Calculated properties

- Co6CuAg (Pmm2), at 10 GPa: LDA total magnetic moment per atom 1.19 μB/atom
- Cr<sub>3</sub>NiP<sub>4</sub> (Cc): PET-OMat-S (machine-learned potential) mean atomic volume 12.4 Å3/atom
- Ca<sub>3</sub>Zn<sub>3</sub>Cd (Imm2): GGA-PBEsol mean atomic volume 24.4 Å3/atom
- AgZnIn<sub>2</sub> (R-3m), biaxial ε<sub>∥</sub> = +1.2%, (0001) plane: r²SCAN (remark: doubtful) ⟨v<sub>F</sub>⟩ 9.833 10⁵ m/s